When rhombohedral cobalt nickel silicide (Co3NiSi4) in R3 (at 3 gigapascals) is calculated with DFT (PBEsol), the relative volume change is -1.238 %.